First-principles data

crystal & space group & functional & remark & result & observed \\
\hline
HfTi$_2$CN$_2$ & #71 & MACE-MPA-0 (machine-learned potential) & - & Voigt–Reuss–Hill shear modulus 179.8 GPa; isotropic Young's modulus in the Voigt–Reuss–Hill (VRH) scheme 441.8 GPa & - \\
Nb2Co2NiPtSi4 & C222 & MACE-MPA-0 (machine-learned potential) & - & Voigt–Reuss–Hill shear modulus 85.71 GPa; isotropic Young's modulus in the Voigt–Reuss–Hill (VRH) scheme 229.1 GPa; frequency of the highest optical mode at Γ in the computed cell 507.6 cm⁻¹; energy relative to the composition-weighted average of NbCoNiSi$_2$ and NbCoPtSi$_2$ in their I-4m2 forms -3.010 meV per atom & - \\
Zn$_5$CdS$_4$Se$_2$ & #8 & Stillinger-Weber (force field) & - & Voigt–Reuss–Hill shear modulus 33.44 GPa; isotropic Young's modulus in the Voigt–Reuss–Hill (VRH) scheme 87.84 GPa; frequency of the highest optical mode at Γ in the computed cell 451.9 cm⁻¹ & - \\
BiLi$_2$AsO$_6$ & #146 & MACE-MPA-0 (machine-learned potential) & - & Voigt–Reuss–Hill shear modulus 24.20 GPa; isotropic Young's modulus in the Voigt–Reuss–Hill (VRH) scheme 64.58 GPa; frequency of the highest optical mode at Γ in the computed cell 593.8 cm⁻¹; ν (Hill average) 0.334 & - \\
CaSn3Se3S & Pm-3m & DFT-r2SCAN & - & Voigt–Reuss–Hill shear modulus 30.29 GPa; isotropic Young's modulus in the Voigt–Reuss–Hill (VRH) scheme 76.61 GPa; elastic stiffness constant C$_{11}$ 131.5 GPa; elastic stiffness constant C$_{12}$ 15.63 GPa; elastic stiffness constant C$_{44}$ 19.01 GPa; frequency of the highest optical mode at Γ in the computed cell 185.3 cm⁻¹ & - \\
ordered Li$_9$Si$_{1.5}$Ge$_{2.5}$ & #156 & PET-OMat-S (machine-learned potential) & - & Voigt–Reuss–Hill shear modulus 27.37 GPa; isotropic Young's modulus in the Voigt–Reuss–Hill (VRH) scheme 65.61 GPa; frequency of the highest optical mode at Γ in the computed cell 438.3 cm⁻¹; energy relative to the composition-weighted average of Li$_9$Ge$_4$ and Li$_9$Si$_4$ in their P63/mmc forms 2.132 meV per atom; ν (Hill average) 0.198; isotropic aggregate V$_P$ 5.524 km/s & - \\
Al$_2$LiNaO$_4$ & #20 & SevenNet-0 (machine-learned potential) & - & Voigt–Reuss–Hill shear modulus 41.51 GPa; isotropic Young's modulus in the Voigt–Reuss–Hill (VRH) scheme 106.2 GPa; frequency of the highest optical mode at Γ in the computed cell 840.0 cm⁻¹; energy relative to the composition-weighted average of LiAlO$_2$ and NaAlO$_2$ in their P41212 forms 19.11 meV per atom; ν (Hill average) 0.279; isotropic aggregate V$_P$ 7.258 km/s & - \\
HfTi2N3 & C2/c & PET-OMat-S (machine-learned potential) & - & Voigt–Reuss–Hill shear modulus 136.2 GPa; isotropic Young's modulus in the Voigt–Reuss–Hill (VRH) scheme 346.4 GPa; ν (Hill average) 0.272; isotropic aggregate V$_P$ 7.186 km/s; aggregate shear-wave velocity V$_S$ 4.021 km/s; θ$_D$ from elastic constants 610.6 K & - \\
In$_3$Sb$_3$SeTe$_5$S$_3$ & #8 & MACE-MPA-0+D3(BJ) (machine-learned potential) & - & Voigt–Reuss–Hill shear modulus 13.09 GPa; isotropic Young's modulus in the Voigt–Reuss–Hill (VRH) scheme 34.43 GPa; frequency of the highest optical mode at Γ in the computed cell 235.3 cm⁻¹; energy relative to the composition-weighted average of In$_3$Sb$_3$SeTe$_8$ and In$_3$Sb$_3$SeS$_8$ in their Cm forms 25.15 meV per atom; ν (Hill average) 0.315; isotropic aggregate V$_P$ 2.826 km/s & - \\
GeTiN$_2$O & #4 & SevenNet-0 (machine-learned potential) & - & Voigt–Reuss–Hill shear modulus 35.58 GPa; isotropic Young's modulus in the Voigt–Reuss–Hill (VRH) scheme 92.97 GPa; frequency of the highest optical mode at Γ in the computed cell 822.8 cm⁻¹ & - \\
Al$_5$AsSbP$_3$ & #6 & PET-OMAD-S (machine-learned potential) & - & Voigt–Reuss–Hill shear modulus 35.82 GPa; isotropic Young's modulus in the Voigt–Reuss–Hill (VRH) scheme 92.03 GPa; frequency of the highest optical mode at Γ in the computed cell 445.5 cm⁻¹; energy relative to the composition-weighted average of Al$_5$AsSb$_4$ and Al$_5$AsP$_4$ in their R3m forms 26.37 meV per atom & - \\
ordered Sn$_{0.0625}$Ge$_{0.0625}$Si$_{0.875}$ & #146 & GFN1-xTB (tight binding) & - & Voigt–Reuss–Hill shear modulus 42.22 GPa; isotropic Young's modulus in the Voigt–Reuss–Hill (VRH) scheme 107.4 GPa; elastic stiffness constant C$_{11}$ 129.8 GPa; elastic stiffness constant C$_{12}$ 48.26 GPa; elastic stiffness constant C$_{13}$ 53.21 GPa; elastic stiffness constant C$_{33}$ 136.7 GPa & - \\
NiPdGe$_2$ & #31 & MACE-MPA-0 (machine-learned potential) & - & Voigt–Reuss–Hill shear modulus 44.24 GPa; isotropic Young's modulus in the Voigt–Reuss–Hill (VRH) scheme 118.1 GPa & - \\
SnSiO4 & P2 & MACE-MPA-0 (machine-learned potential) & - & Voigt–Reuss–Hill shear modulus 19.02 GPa; isotropic Young's modulus in the Voigt–Reuss–Hill (VRH) scheme 45.35 GPa; ν (Hill average) 0.192; isotropic aggregate V$_P$ 3.684 km/s; aggregate shear-wave velocity V$_S$ 2.274 km/s; θ$_D$ from elastic constants 297.2 K & - \\
InP & - & CHGNet 0.3.0 (machine-learned potential) & - & Voigt–Reuss–Hill shear modulus 15.87 GPa; isotropic Young's modulus in the Voigt–Reuss–Hill (VRH) scheme 42.53 GPa; elastic stiffness constant C$_{11}$ 62.52 GPa; elastic stiffness constant C$_{12}$ 35.32 GPa; elastic stiffness constant C$_{44}$ 17.58 GPa; ν (Hill average) 0.340 & shear modulus = 34 GPa, Young's modulus = 86 GPa, C11 = 102.2 GPa (zinc-blende, single crystal, 298 K, average of three measurements, ultrasound velocity), C12 = 57.6 GPa (cubic ZnS structure), C44 = 46 GPa (cubic ZnS structure), Poisson's ratio = 0.36 \\
AlInCu$_2$O$_4$ & #12 & SevenNet-l3i5+D3(BJ) (machine-learned potential) & - & Voigt–Reuss–Hill shear modulus 52.09 GPa; isotropic Young's modulus in the Voigt–Reuss–Hill (VRH) scheme 140.7 GPa; ν (Hill average) 0.351; isotropic aggregate V$_P$ 6.244 km/s; aggregate shear-wave velocity V$_S$ 2.995 km/s; θ$_D$ from elastic constants 439.2 K & - \\
Zn$_2$Ga$_2$InAlO$_8$ & #6 & MACE-MPA-0 (machine-learned potential) & - & Voigt–Reuss–Hill shear modulus 59.07 GPa; isotropic Young's modulus in the Voigt–Reuss–Hill (VRH) scheme 157.8 GPa; frequency of the highest optical mode at Γ in the computed cell 663.5 cm⁻¹; energy relative to the composition-weighted average of InGaZnO$_4$ and AlGaZnO$_4$ in their R3m forms -3.345 meV per atom & - \\
Hf2TiVO8 & P-1 & PET-OMat-S (machine-learned potential) & - & Voigt–Reuss–Hill shear modulus 101.2 GPa; isotropic Young's modulus in the Voigt–Reuss–Hill (VRH) scheme 261.1 GPa; frequency of the highest optical mode at Γ in the computed cell 769.8 cm⁻¹; energy relative to the composition-weighted average of Ti$_3$VO$_8$ and Hf$_3$VO$_8$ in their C2/m forms 5.603 meV per atom; ν (Hill average) 0.290; isotropic aggregate V$_P$ 7.008 km/s & - \\
spinel In$_2$ZnO$_4$ & #227 & DFT-PBEsol & - & Voigt–Reuss–Hill shear modulus 59.96 GPa; isotropic Young's modulus in the Voigt–Reuss–Hill (VRH) scheme 158.7 GPa; elastic stiffness constant C$_{11}$ 212.5 GPa; elastic stiffness constant C$_{12}$ 118.8 GPa; elastic stiffness constant C$_{44}$ 70.71 GPa; ν (Hill average) 0.324 & - \\
CsRbS8Sb4 & P1, no. 1 & PET-MAD-S 1.6+D3(BJ) (machine-learned potential) & doubtful: it relaxed to a cell whose proportions differ from the given one's by over 8% & Voigt–Reuss–Hill shear modulus 10.72 GPa; isotropic Young's modulus in the Voigt–Reuss–Hill (VRH) scheme 26.70 GPa; frequency of the highest optical mode at Γ in the computed cell 452.6 cm⁻¹; energy relative to the composition-weighted average of CsSb$_2$S$_4$ and RbSb$_2$S$_4$ in their P-1 forms 1.602 meV per atom; ν (Hill average) 0.246; isotropic aggregate V$_P$ 2.770 km/s & - \\
GaIn$_2$As$_2$Sb & #8 & PET-OMat-S+D3(BJ) (machine-learned potential) & - & Voigt–Reuss–Hill shear modulus 25.63 GPa; isotropic Young's modulus in the Voigt–Reuss–Hill (VRH) scheme 66.01 GPa; ν (Hill average) 0.288; Vickers hardness (empirical model) 3.870 GPa; isotropic aggregate V$_P$ 3.942 km/s; aggregate shear-wave velocity V$_S$ 2.152 km/s & - \\
CaCO & #107 & MACE-MPA-0 (machine-learned potential) & - & Voigt–Reuss–Hill shear modulus 31.91 GPa; isotropic Young's modulus in the Voigt–Reuss–Hill (VRH) scheme 85.92 GPa; elastic stiffness constant C$_{11}$ 113.3 GPa; elastic stiffness constant C$_{12}$ 71.41 GPa; elastic stiffness constant C$_{13}$ 55.70 GPa; elastic stiffness constant C$_{33}$ 295.9 GPa & - \\
AlGa$_2$Li$_3$O$_6$ & #12 & DFT (LDA) & - & Voigt–Reuss–Hill shear modulus 96.55 GPa; isotropic Young's modulus in the Voigt–Reuss–Hill (VRH) scheme 238.4 GPa & - \\
WTa$_5$C$_6$ & #65 & PET-OMAD-S (machine-learned potential) & - & Voigt–Reuss–Hill shear modulus 151.7 GPa; isotropic Young's modulus in the Voigt–Reuss–Hill (VRH) scheme 392.3 GPa & - \\
MgGeO$_3$ & #8 & rigid-ion Morse (force field) & - & Voigt–Reuss–Hill shear modulus 58.58 GPa; isotropic Young's modulus in the Voigt–Reuss–Hill (VRH) scheme 154.0 GPa; ν (Hill average) 0.314; isotropic aggregate V$_P$ 6.993 km/s; aggregate shear-wave velocity V$_S$ 3.639 km/s; θ$_D$ from elastic constants 547.1 K & MgGeO3 (ilmenite structure, R-3): longitudinal speed of sound = 7.97 km/s (polycrystal), transverse speed of sound = 4.21 km/s (polycrystal) \\
TiNiSi4 & R-3m & SevenNet-l3i5 (machine-learned potential) & - & Voigt–Reuss–Hill shear modulus 34.97 GPa; isotropic Young's modulus in the Voigt–Reuss–Hill (VRH) scheme 95.20 GPa; elastic stiffness constant C$_{11}$ 134.4 GPa; elastic stiffness constant C$_{12}$ 97.99 GPa; elastic stiffness constant C$_{13}$ 89.80 GPa; elastic stiffness constant C$_{33}$ 225.7 GPa & - \\
PbCaSr$_2$O & #123 & DFT-PBEsol & doubtful & Voigt–Reuss–Hill shear modulus 38.45 GPa; isotropic Young's modulus in the Voigt–Reuss–Hill (VRH) scheme 91.58 GPa; ν (Hill average) 0.191; isotropic aggregate V$_P$ 4.190 km/s; aggregate shear-wave velocity V$_S$ 2.590 km/s; θ$_D$ from elastic constants 289.3 K & - \\
SnMnGe & #129 & SevenNet-0 (machine-learned potential) & not the ground state & Voigt–Reuss–Hill shear modulus 18.29 GPa; isotropic Young's modulus in the Voigt–Reuss–Hill (VRH) scheme 50.39 GPa; elastic stiffness constant C$_{11}$ 103.7 GPa; elastic stiffness constant C$_{12}$ 54.95 GPa; elastic stiffness constant C$_{13}$ 38.67 GPa; elastic stiffness constant C$_{33}$ 145.4 GPa & - \\
Sn2GeSi7 & Cm & PET-OMAD-S (machine-learned potential) & - & Voigt–Reuss–Hill shear modulus 37.64 GPa; isotropic Young's modulus in the Voigt–Reuss–Hill (VRH) scheme 96.09 GPa; ν (Hill average) 0.276; Vickers hardness (empirical model) 5.684 GPa & - \\
ordered Sn$_{0.25}$Si$_{0.75}$O$_2$ & #71 & MACE-MPA-0+D3(BJ) (machine-learned potential) & - & Voigt–Reuss–Hill shear modulus 154.1 GPa; isotropic Young's modulus in the Voigt–Reuss–Hill (VRH) scheme 386.5 GPa; frequency of the highest optical mode at Γ in the computed cell 932.5 cm⁻¹; energy relative to the composition-weighted average of SnO$_2$ and SiO$_2$ in their P42/mnm forms 116.7 meV per atom; ν (Hill average) 0.254; isotropic aggregate V$_P$ 9.614 km/s & - \\
ordered Ta$_{0.25}$Nb$_{0.75}$Al$_3$ & #47 & SevenNet-l3i5 (machine-learned potential) & - & Voigt–Reuss–Hill shear modulus 37.97 GPa; isotropic Young's modulus in the Voigt–Reuss–Hill (VRH) scheme 104.0 GPa; ν (Hill average) 0.370 & - \\
BiSbSeTe$_2$ & #160 & PET-MAD-S 1.6+D3(BJ) (machine-learned potential) & - & Voigt–Reuss–Hill shear modulus 18.91 GPa; isotropic Young's modulus in the Voigt–Reuss–Hill (VRH) scheme 47.29 GPa; elastic stiffness constant C$_{11}$ 68.13 GPa; elastic stiffness constant C$_{12}$ 20.12 GPa; elastic stiffness constant C$_{13}$ 19.21 GPa; elastic stiffness constant C$_{33}$ 39.91 GPa & - \\